Computed values

Formula & Symmetry & Case & Method & Remark & Result \\
\hline
tantalum disilicide & P3212, #153 & Bi-for-Si substitution, 1 out of 18 & r2SCAN & - & ΔE_sub 3.4 eV \\
Ga3AlP3As & Pmm2, #25 & neutral Ga-on-As antisite defect (next to 4 Al), 32-site supercell & r2SCAN & doubtful: the moment doesn't fit the electron count, so bands are partly filled on this k-mesh & total spin magnetic moment of the cell 1 Bohr magnetons; maximum local spin moment 0.189 Bohr magnetons \\
SiGe & P4122 & (001) surface, 6.9 Å film, hydrogen-capped & GAM & - & valence band maximum below the vacuum level 5.2 eV \\
HfSiC2 & P3m1 & neutral Si-on-Hf antisite (site 3 of 4), 48-atom cell & HSE06 & - & computed widest band gap in the vicinity of the Fermi level 1.520 eV; computed E_LUMO − E_HOMO 1.520 eV \\
FrLuSe2 & R-3m, #166 & - & r²SCAN+rVV10 & - & hole effective mass m_h* harmonically averaged over directions 0.425 mₑ \\
Rb2Tl4TaNbSe8 & P-42m & - & PBEsol & - & ΔH_f -0.7 eV atom⁻¹ \\
ordered Sn0.5Ge0.4375Si0.0625 & P3m1, #156 & neutral Sn interstitial, 48-site supercell & optB88-vdW & - & electronic DOS in a window of about ±0.4 eV centered on the Fermi energy 0.194 states/eV per atom \\
YCuBC & P4/nmm & Mn substituting for Cu, 1 in 8 & r²SCAN+rVV10 & - & electronic DOS in a window of about ±0.4 eV centered on the Fermi energy 0.268 states/eV per atom \\
Ti6SiC2 & P-6, #174 & - & MACE-MPA-0 (machine-learned potential) & - & cell volume per atom 13 Å3/atom \\
Ag2Zn8Ga & C2/m, #12 & (0 0 1) facet, d_slab = 6.3 Å & r2SCAN & doubtful: the k-mesh, or the interpolation on it, may be too coarse & work function Φ 4.4 eV \\
HfGa2-type TiAl2 & - & (0 0 1) facet, d_slab = 18.1 Å & LDA & - & electronic DOS in a window of about ±0.2 eV centered on the Fermi energy 0.446 states/eV per atom \\
hafnium silicate & I41/amd, #141 & C-for-O substitution, 1 out of 24 & HSE06 & - & computed E_LUMO − E_HOMO 2.805 eV; total spin magnetic moment of the cell 2 Bohr magnetons; maximum local spin moment 0.771 Bohr magnetons \\
Sc3Rh2In3 & P-62m, #189 & Ru-for-Rh substitution, 1 out of 6 & r2SCAN & - & ΔE_sub 1.1 eV \\
Mg2Cd2Se3Te & Cm, #8 & Cu-for-Cd substitution (next to 4 Se), 1 out of 8 & r2SCAN & doubtful: the moment doesn't fit the electron count, so bands are partly filled on this k-mesh & computed widest band gap in the vicinity of the Fermi level 1.490 eV; computed E_LUMO − E_HOMO 0.000 eV \\
LaScNiP2 & P63mc, #186 & - & PBEsol & - & cell volume per atom 18 Å3/atom \\
AuCu3-type USn3 & - & - & HSE06 & not the ground state & electronic DOS in a window of about ±0.2 eV centered on the Fermi energy 0.629 states/eV per atom \\